DFT results

We ran RPBE//rev-vdW-DF2 on Al(C2H5)Cl on the Al-terminated (100) surface of RuAl (remark: the same calculation in rev-vdW-DF2 missed its lab check) and found that its ΔEf [Al(s), CH4(g), HCl(g), H2(g) reference] is 0.22 eV.
We ran r2SCAN on interstitial F in amorphous In-Ga-Zn-O with an In:Ga:Zn atomic ratio of 3:1:2 (site occupied as fluoride at defect charge -1, In cations 2.09, 2.30 and 2.56 Å from F, electron chemical potential at the CBM, ½F2 reference state) (remark: a learned potential made the glass; not checked against measurements; one site in one model) and found that its ΔEf (charge -1) is -2.80 eV.
We ran r2SCAN+rVV10//rev-vdW-DF2 on CH3N(CH2)CH3_ads on iridium (111) (remark: the same calculation in rev-vdW-DF2 missed its lab check) and found that its formation energy (gas-phase references: CH4, NH3, H2) is 1.49 eV.
When (N2)_i in amorphous In–Ga–Zn–O (In:Ga:Zn = 2:2:1) (average over void-adjacent sites, EF = EC, referenced to gas-phase N2) is calculated with HSE06 (remark: a learned potential made the glass; not checked against measurements; without dispersion), the ΔEf (charge 0) is 1.21 eV.
We ran r2SCAN on Cl at an interstitial site in amorphous In-Zn oxide (In:Zn = 1:3 at. ratio) (site-averaged, EF at the CBM, relative to ½Cl2) (remark: a learned potential made the glass; not checked against measurements) and found that its ΔEf (charge -1) is -0.35 eV.
We ran HSE06 (relaxed in HSE06) on F on O's site in amorphous In-Ga-Zn oxide (In:Ga:Zn = 1:1:4) (at an O site originally bonded to Zn at 1.87 Å, Zn at 1.92 Å, Zn at 1.93 Å, In at 2.24 Å, Fermi level at the conduction band minimum, against ½F2 and ½O2) (remark: a learned potential made the glass; not checked against measurements; one site in one model) and found that its ΔEf (charge +1) is -0.55 eV and its ΔEf (charge -1) is 0.41 eV.
When Cl_O in a-InGaZnO4 (parent site O, CN = 3: Zn 1.96 Å, In 2.03 Å, In 2.08 Å, Fermi level: CBM, references: ½Cl2, ½O2) is calculated with HSE06 (relaxed in HSE06) (remark: a learned potential made the glass; not checked against measurements; one site in one model), the ΔEf (charge +1) is 1.44 eV.
We ran optB88-vdW//rev-vdW-DF2 on atomic N adsorbed on Si-terminated tetragonal MoSi2(112) precovered with 9.7 N per nm² (1.24 nm² cell) (remark: the same calculation in rev-vdW-DF2 missed its lab check on clean surfaces; the surface itself rearranges; the layer rearranges into a lower form than its reference; the layer has a lower arrangement that the search missed; may include a further rebuilding of the surface) and found that its formation energy (reference species: NH3(g), H2(g)) is 0.16 eV and its weakening of adsorption relative to the clean surface (positive if weaker) is 0.38 eV.